DFT results

rVV10 predicts that orthorhombic RuF2I2 (Cmmm, #65) (remark: not the ground state) has a G_VRH of 20.40 GPa, an E_Hill of 50.94 GPa, a maximum site-projected spin moment of 0.710 Bohr magnetons and a Voigt-Reuss-Hill Poisson ratio ν_VRH of 0.249. r2SCAN gives tetragonal InPd7 (I4/mmm, #139) (P = 5 GPa) a cell volume per atom of 15.1 Å^3/atom. PET-MAD-S 1.6 (machine-learned potential) predicts that cubic ordered HfZrMo0.75W0.25Ir (P-43m, #215) (ε_biax = +3% in the (001) plane) has a strain energy per atom of 31.86 meV per atom and a direction-averaged in-plane stress σip (positive for tension) of 9.172 GPa. rVV10 predicts that triclinic CH7Ga3O (P-1, #2) has a cell volume per atom of 14.5 Å^3/atom. WC predicts that hexagonal Au2Lu (P6/mmm, #191) (+3.6% uniaxial deformation along [0001]) (remark: doubtful) has a strain energy per atom of 8.719 meV per atom. LDA predicts that AgMnTe2 (R3m) (remark: not the ground state; doubtful) has an enthalpy of formation of 0.07 eV atom⁻¹. HISS gives orthorhombic Cu2CaO3 (Pmmn, #59) (+1.5% uniaxial deformation along [100]) a calculated band gap Eg of 0.00 eV. BEEF-vdW gives orthorhombic NiCoSc6 (Pmmm, #47) (+2.4% uniaxial deformation along [010]) a density of states within about 0.2 eV of the Fermi energy of 1.464 states/eV per atom and a maximum site-projected spin moment of 0.462 Bohr magnetons.